Computed values

At the HSE06-D3(BJ)//r2SCAN+rVV10 level, the etch step (*O)Si(CH3)3 + SF4(g) → (*O)SiF(CH3)2 + CH3(SF3)(g) (SF4 replacing CH3) on α-cristobalite SiO2(101) with 2.4 OSiMe3 and 2.4 OH per nm² (1.63 nm² cell) (remark: r2SCAN+rVV10 missed its lab check on barriers; a lower path may exist) shows an activation barrier relative to the adsorbed state of 2.28 eV, an energy of the TS referenced to the separated reactants of 2.02 eV, an E_TS − E_products(ads) of 4.50 eV and a max_(i<j) (E_j − E_i) along the reaction path, including desorption of 2.28 eV.

At the r2SCAN-D4//ωB97X-D3(BJ) level, the reaction IrOCl(g) → IrO(g) + Cl(g) (remark: not checked against measurements; a ground state's spin is unsure) shows a BDE(0 K) of 4.32 eV.

According to r2SCAN+rVV10, Ru/Cu(111) (single adatom, 3% biaxial tensile strain) (remark: this method missed its lab check on metal adatoms) has an adatom adsorption energy, E_ads = E(slab+atom) − E(slab) − E(atom) of -3.450 eV.

According to scalar-relativistic LDA, a pair of neutral Ti and Sb atoms in vacuum (lowest electronic state found, spin-unrestricted) (remark: unlike r2SCAN's) has a net number of unpaired electrons at 1.5 Å of 1 and a net number of unpaired electrons at 1.8 Å of 1.

At the HSE06 level, defect-free O site near the all-amorphous interface of Al₂O₃ on In₃GaZn₂O₈ (3.9 Å into the amorphous In3GaZn2O8 from interface 1, total charge +1, reaction: O-H → H on another O, sought towards the channel's middle) (remark: one path at one site in one model; may include a change elsewhere in the stack; more than one step, with one saddle converged; not checked against measurements) shows an E_a (forward) of 0.62 eV.

At the RPBE level, N at the coincidence interface of Mo(110) with β-Si3N4(0001) (one solute atom per 1.05 nm², matched at 15:2 surface cells, rotated by 19.5°, Si3N4 strained by 3.6% and 1.5%) (remark: the same calculation in r2SCAN missed its lab check; an idealized interface, with no sites tried inside the Si3N4; the fracture surfaces are metastable) shows a change in Griffith work of interfacial separation per solute atom (Rice-Wang, negative if embrittling), solute on the molybdenum fracture surface of -0.71 eV.

According to r2SCAN+rVV10, Mo/Ta(110) (single adatom, 1.5% biaxial compression) has a minimum adatom–Ta distance in the ground-state adsorption geometry of 2.47 angstrom, a height above the topmost atom of the clean surface at the most stable adsorption site of 1.70 angstrom, a net Bader charge at the lowest-energy adsorption site of -0.51 e and an absolute Hirshfeld spin moment of the adatom at its most stable site of 0.00 μ_B.

At the r2SCAN+rVV10 level, a free-standing (111) film of 5 cation layers cut from non-polar orthorhombic (Pbcn) ZrO2 (indexed on a 5.0 × 5.6 × 5.2 Å cell, with 1 HF taken up on each face per 48 Å² cell) (remark: not checked against measurements; the Pbcn crystal isn't quite a minimum; it may have no barrier to the lower form; only metastable) shows a mean QTAIM charge of the cations in cation plane 1 from the surface (top and bottom averaged) of 2.67 e, a mean QTAIM charge of the cations in cation plane 2 from the surface (top and bottom averaged) of 2.69 e and a mean QTAIM charge of the cations in cation plane 3 from the surface (top and bottom averaged) of 2.69 e.

According to r²SCAN, an O atom (bonded to 1 In and 3 Zn; 2.95 Å from the defect) at an O vacancy holding one H (charge +1; as H on metal; the missing O was bonded to 2 Ga and 1 Zn; nearest metals Ga at 1.8 Å, Zn at 2.0 Å, Ga at 2.8 Å, Zn at 3.2 Å and In at 3.3 Å) in InGaZnO₄ in the amorphous state (remark: not checked against measurements; a learned potential made the glass; without the cell's charged background, about 0.2 eV higher per unit of positive charge; with the core hole its sign may differ) has an initial-state ΔBE(O 1s) vs. the O mean in the defect-free film of 0.42 eV and an initial-state contribution to the O 1s binding energy shift, referenced to the same atom with no defect present of 0.38 eV.

At the ωB97M-V/C-PCM//B3LYP-D4 level, the splitting of Al(OH)₂(H₂O)-NHAl(OH)₂(H₂O) (model cluster for AlN) at its Al–N bond by aqueous HF with two etchant molecules taking part (3 further explicit waters, etchant at 1 mol/L, its parts already together, a path on which the metal first binds the new group) (remark: this method missed its lab check; the change with temperature is unreliable; rough, as its top isn't a saddle; the metal has fewer neighbors than in many solids, so may react far more easily than its film; the metal may hold too few waters; ωB97M-V's barriers on metals are below measured ones; forms with a further bridge, which can be much lower, were left out) shows a log₁₀(k_TST/s⁻¹) per bond (80 °C, [preassociated etchant] = 1 M) of 4.7.

At the scalar-relativistic LDA level, a pair of neutral O and Zr atoms in vacuum (lowest electronic state found, relative to the separate atoms) (remark: not checked against measurements) shows a V(r = 0.45 Å) of 891.2 eV, a V(r = 0.5 Å) of 662.4 eV, a V(r = 0.6 Å) of 378.8 eV, a V(r = 0.7 Å) of 214.4 eV, a V(r = 0.8 Å) of 118.9 eV and a V(r = 0.9 Å) of 64.74 eV.

According to LAK on r2SCAN geometries, an In atom (neighbours O at 2.05, 2.09, 2.15, 2.22 and 2.23 Å; nearest metal In at 3.13 Å; 3.96 Å from the defect) at an O vacancy (charge +1; the missing O was bonded to 2 In and 1 Zn; nearest metals In at 1.6 Å, Zn at 2.1 Å, In at 2.5 Å, In at 2.6 Å and Zn at 2.7 Å) in amorphous InZnO_x (In/Zn = 5/1) (remark: a learned potential made the glass; it may ionize in a larger cell; this form is never the stable one in HSE06) has a s-orbital spin population in the atom's PAW sphere of 0.003 electrons, an atomic p spin population (PAW sphere) of 0.001 electrons and a d-orbital spin population in the atom's PAW sphere of 0.001 electrons.

At the r2SCAN-D4/SMD//B3LYP-D4 level, the aqueous reaction of HF₂⁻ and NH₄⁺ with Si(NH₂)₂F-NHSiH₃ (a model cluster for Si3N4) that breaks the Si–N bond (3 further explicit waters, etchant at 1 mol/L, its parts already together, associative path) (remark: this method missed its lab check) shows a Gibbs free energy of association of the separated reactants into the reactant complex at 25 °C of 16.4 kJ/mol, a G_rel of the 1st TS (forming Si–F bond, 25 °C, zero at separated reactants) of 29.3 kJ/mol, a ΔG(INT1, adduct) at 25 °C relative to separated reactants of -32.9 kJ/mol, a Gibbs free energy of the second transition state (H transfer) relative to the separated reactants at 25 °C of -24.4 kJ/mol, a ΔG(separated reactants → adduct Int2) at 25 °C of -27.9 kJ/mol and a Gibbs free energy of TS3 (Si-F bond formation) relative to the separated reactants at 25 °C of -17.2 kJ/mol.

At the optB88-vdW//rev-vdW-DF2 level, the reaction CH3NH2* → CH2NH2* + H* on Si-terminated ZrSi2(021) (axes c < a < b) (remark: not checked against measurements) shows a reaction energy with each species adsorbed separately of -0.62 eV.

At the optB88-vdW//rev-vdW-DF2 level, the reaction Al(hfac)Cl* → Al(hfac)* + Cl* on Al-terminated θ-CuAl2(001) (hfac: hexafluoroacetylacetonate) (remark: the same calculation in rev-vdW-DF2 missed its lab check) shows an intrinsic activation energy of the surface step, from the adsorbed reactant of 0.78 eV.

According to LAK on r2SCAN geometries, an O atom (bonded to 1 In and 3 Zn at 1.97 to 2.15 Å) in amorphous multicomponent oxide with In, Ga and Zn cations in a mole ratio of 1:1:4 (defect-free, quenched sample 2) (remark: such values missed their lab check; a learned potential made the glass) has a C_Q(¹⁷O) of 2.20 MHz.

According to PBEsol, the band of the Si-N stretch of NH2 bonded to Si (mixed with the motion of the slab's own bonds; wag of NH2 bonded to Si; 6 modes per cell) on a-Si₃N₄ with NH₂ and NH surface densities of 4.3 and 4.3 nm⁻² (1.2 nm² cell) (remark: not checked against measurements; one small patch, and a learned potential made the glass; rough, from few k-points) has an I_IR per cell (in-plane, x + y) of 450 km/mol.

At the HSE06-D3(BJ)//r2SCAN+rVV10 level, an inhibitor layer of butanethiol (bound by BuSH + OH* → C4H9S* + H2O) on hydroxylated wurtzite ZnO(0001), with 5.6 bridging OH per nm² (1.44 nm² cell) (remark: r2SCAN+rVV10 missed its lab check on layers' densities and losses) shows a differential reaction energy per molecule between coverages of 4.2 and 4.9 nm⁻² of -1.19 eV and a differential reaction energy per molecule between coverages of 4.9 and 5.5 nm⁻² of -1.01 eV.

At the transition-state theory on r2SCAN+rVV10 level, the etch step (*Si)2(*SiF)GeF + HF(g) → (*Si)(*SiF)GeF2 + *SiH (HF breaking the Ge-Si back bond; Ge in place of the reacting Si atom) on F-terminated Si(100)-(2×1), one F per dimer atom (1.18 nm² cell) (remark: this method missed its lab check on barriers) shows a log10 of the rate in s⁻¹ at which a free site reacts over the barrier with the gas at 1 Torr, 25 °C of -16.9, a log10 of the rate in s⁻¹ at which a free site reacts over the barrier with the gas at 1 Torr, 250 °C of -8.4, a log10 of the rate in s⁻¹ at which a free site reacts over the barrier with the gas at 1 Torr, 600 °C of -3.8, a log10 of the unimolecular rate constant in s⁻¹ at 25 °C, adsorbed state to transition state of -16.0, a log10 of the unimolecular rate constant in s⁻¹ at 250 °C, adsorbed state to transition state of -3.7 and a log10 of the unimolecular rate constant in s⁻¹ at 600 °C, adsorbed state to transition state of 2.9.

According to TASK on r2SCAN+rVV10 geometries, 2H-WSe2 (P63/mmc) with Re on 4.17% of the W sites (6.7×10²⁰ cm⁻³) (bulk layered crystal, periodic array of neutral dopants, at the undoped r2SCAN+rVV10 lattice, site symmetry mm2, no spin-orbit coupling) (remark: not checked against measurements; another form is close in energy, and other methods may prefer it) has a net magnetisation per impurity atom of 0.99 μ_B, a local magnetic moment of Re of 0.55 μ_B and a magnetic moment on the atoms neighboring Re of 0.04 μ_B.

At the HISS level, a Si dangling bond (backed by three Si, a centre of the Pb family) near the interface of Si₄O₅N₂ on (001)-oriented Si (0.9 Å into the Si from interface 1, total charge 0, reaction: Si• + H2 → Si-H + H) (remark: one path at one site in one model; the released atom ends up bonded, not free; the same calculation in HSE06 missed its lab check) shows an E_TS − E(DB⁰) − E(H₂, gas) of 1.10 eV, an energy of the reaction-path end point relative to the neutral dangling bond and H₂ at infinite separation of 0.68 eV and a reaction energy from isolated reactants to isolated products of 1.30 eV.

At the LDA level, monoclinic (P21/c) ZrO2 with La on 6.25% of the cation sites, Ga on 6.25% of the cation sites and compensating vacancies on 3.12% of the O sites (stress-free, one quasi-random Zr28La2Ga2O62 cell) (remark: not checked against measurements) shows a mean high-frequency relative permittivity of 5.19.

At the r²SCAN level, an O atom (neighbours Ga at 1.88 Å (which has 4 O), Zn at 1.99 Å (5 O), Zn at 2.18 Å (4 O), In at 2.23 Å (6 O); 2.59 Å from the defect) at interstitial H (charge -1; as H on metal; nearest metals Zn at 1.7 Å, In at 2.1 Å, Zn at 2.3 Å, Ga at 2.6 Å and In at 3.2 Å) in amorphous In-Ga-Zn oxide (In:Ga:Zn = 1:1:2) (remark: not checked against measurements; a learned potential made the glass; usually not the lowest form at this charge; without the cell's charged background, about 0.2 eV higher per unit of positive charge; with the core hole its sign may differ) shows an initial-state ΔBE(O 1s) vs. the O mean in the defect-free film of 0.04 eV and an initial-state contribution to the O 1s binding energy shift, referenced to the same atom with no defect present of -0.41 eV.

According to B2GP-PLYP-D3(BJ)//ωB97X-D3(BJ), the gas-phase dissociation 1-C4H8 → CH3CHCHCH2 + H (parent molecule: 1-butene) (remark: not checked against measurements) has a BDE(0 K) of 3.48 eV.

At the r2SCAN+rVV10 level, polar orthorhombic (Pca21) ZrO2 with Mg on 6.25% of the cation sites and compensating vacancies on 3.12% of the O sites ((111) film at 0% biaxial strain, one quasi-random Zr30Mg2O62 cell) shows an average Born effective charge of Mg of 2.28 e, an average Born effective charge of Zr of 5.30 e and an average Born effective charge of O of -2.64 e.

At the HSE06 level, an O vacancy with added S near the interface of amorphous Al2O3 on amorphous InGaZnO4 (2.4 Å into the amorphous InGaZnO4 from interface 1) (remark: one site in one model; this method missed its lab check) shows an isotropic HFCC (33S) of the atom with the largest spin population, charge state +1 of 54.0 MHz.

At the harmonic transition-state theory on RPBE//rev-vdW-DF2 level, the surface reaction CpH_ads → Cp_ads + H_ads on Mo₃Si(110) with Si termination shows a log10 of the forward rate coefficient in s⁻¹ at 200 °C of 7.8, a log10 of the forward rate coefficient in s⁻¹ at 300 °C of 8.9, a log10 of the forward rate coefficient in s⁻¹ at 400 °C of 9.7, a log10 of the backward rate constant in site⁻¹ s⁻¹ at 300 °C and unit coverages of 9.3 and a log10 of the reactive sticking coefficient at 300 °C of -9.1.

At the HSE06 on r2SCAN+rVV10 geometries level, cation-anion co-doped m-Hf₀.₅Zr₀.₅O₂ (P21/c), V on 12.5% of cation sites, N on 6.25% of anion sites (stress-free, one quasi-random Hf14Zr14V4O60N4 cell) (remark: not checked against measurements) shows a highest occupied state relative to that of the ferroelectric Pca2_1 phase (anion alignment) of 0.00 eV and a conduction band minimum relative to that of the polar Pca21 phase (aligned at the anions) of -0.05 eV.

At the r2SCAN+rVV10 level, charge-compensated Y/Gd co-doped polar orthorhombic ZrO₂ (Pca2_1) with Y on 6.25% and Gd on 6.25% of cation sites and vacancies on 3.12% of O sites (stress-free, one quasi-random Zr28Y2Gd2O62 cell, single domain, axis 1 the long one and 3 along the polarization as counted from fluorite) (remark: not checked against measurements; a more distorted form of the stress-free polar phase is lower) shows a piezoelectric tensor component e33 of -1.00 C m⁻², a piezoelectric tensor component e31 of -0.10 C m⁻², a piezoelectric tensor component e32 of -1.21 C m⁻², a piezoelectric tensor component e15 of 0.04 C m⁻² and a piezoelectric tensor component e24 of 0.81 C m⁻².

At the transition-state theory on r2SCAN+rVV10 level, an In monomer on bare InAs(110) (remark: this method missed its lab check on barriers) shows a single-path hopping rate in the second most favorable direction at 25 °C of 1500 s⁻¹, a single-path hopping rate in the second most favorable direction at 100 °C of 95000 s⁻¹, a single-path hopping rate in the second most favorable direction at 250 °C of 1.1e+07 s⁻¹ and a single-path hopping rate in the second most favorable direction at 400 °C of 1.5e+08 s⁻¹.

According to r2SCAN-D4//ωB97X-D3(BJ), the gas-phase dissociative electron attachment e⁻ + AcOMe → OAc⁻ + CH3 (parent molecule: methyl acetate) (remark: not checked against measurements) has a thermochemical threshold E_th(0 K) of 0.33 eV.

According to transition-state theory on r2SCAN+rVV10 (no better than guessing on published processes), the initial uptake of trichloro(cyclopentadienyl)hafnium after the inhibitor butanethiol (100 Pa; a layer with a one-molecule gap in each cell wherever it stays) on clean Cu(111) surface versus an a-SiO₂ surface with 4.1 OH groups per nm² (precursor at 10 Pa) (remark: this method missed its lab check on sticking probabilities; first steps on ideal surfaces, not a film's selectivity; one patch of a glass that a learned potential made; the limits are for a further step that takes 1 s or no time; the slab has a lower form; this approach missed its lab check on selectivity; uptake on SiO2 may be too low) has a lower bound on the orders of magnitude by which uptake is faster on Cu(111) than on SiO₂ at 150 °C of -27.6, a lower bound on the orders of magnitude by which uptake is faster on Cu(111) than on SiO₂ at 250 °C of -23.9, a log10(uptake rate on Cu(111) / uptake rate on SiO₂) at 150 °C, upper limit of -19.6 and a log10(uptake rate on Cu(111) / uptake rate on SiO₂) at 250 °C, upper limit of -15.6.